Computed values

Formula	Symmetry	Case	Functional	Remark	Electron affinity [eV]
TiS2 (titanium disulfide)	P6_3mc	isolated sheet, 1 layer thick	optPBE-vdW	-	5.91
(11-20) ZnCaPH surface	P6_3mc	t_film = 7.9 Å	r2SCAN+rVV10	-	2.59
SrCa2O3	P-3m1	(10-10) surface, 12.0 Å film	DFT-r2SCAN	-	2.18
Sc2O2ClBr	-	Se_Br center in a sheet, 1 of 4 replaced	DFT-HSE06	doubtful	5.99
PdSeICl	P-1	sheet, 2 layers	r2SCAN+rVV10	doubtful: the cells may differ in a second way, such as a distortion that only some of them made, so their differences needn't come from the stated change	4.83
MgY2F8	C2/m	(001) surface, 12.9 Å film	WC	-	0.90
MnPt2Se6	-	neutral Pt vacancy in a sheet, 27-atom cell	r2SCAN+rVV10	doubtful	4.95
(001) Cd4MgO5 surface	I4/m	t_film = 9.2 Å	DFT-PBEsol	-	4.63
Pb2CaO2Cl2	C2/m	isolated sheet, 1 layer thick	optB86b-vdW	-	3.13
(010) GaAl2P2As surface	Imm2	t_film = 3.9 Å	HSE06@PBE	-	3.34
Ba2CdP2	Cmc21	(100) surface, 8.9 Å film	DFT-r2SCAN	-	2.33
MgZrO3 (magnesium zirconate)	R-3	(11-20) facet, t_film = 10.7 Å	HISS	-	2.20
InAl2P2Sb	I-4m2	(100) surface, 8.2 Å film	sX-LDA	-	4.21
AuAlS2	C2/c	(001) surface, 11.7 Å film	mTASK	-	2.75
(010) In5As2Sb3 surface	Cm	t_film = 4.5 Å	EV93	-	3.19
(110) AcSCl surface	F-43m	t_film = 17.2 Å	DFT-PBEsol	-	1.88
(11-20) LuNaSe2 surface	R-3m	t_film = 10.0 Å	DFT-PBEsol	-	3.10
In3Al2AsSb4	I-4m2	(100) surface, 6.7 Å film	DFT-r2SCAN	-	4.61
(100) perovskite GaLuO3 surface	-	t_film = 11.0 Å	r2SCAN+D4	-	3.34
Mn2GeBr6	C2/m	sheet, 1 layer	vdW-DF-C09	-	4.46
(001) SnGa2CdO6 surface	C2/c	t_film = 11.1 Å	DFT-r2SCAN	-	5.12
(11-20) GaIn3PAs3 surface	P3m1	t_film = 8.4 Å	DFT-r2SCAN	-	3.83
(110) SrHN surface	Cmcm	t_film = 12.0 Å	DFT (LDA)	-	2.08
(010) Zn2Ba3P4 surface	C2/m	t_film = 8.6 Å	r2SCAN+D3(BJ)-ATM	-	2.39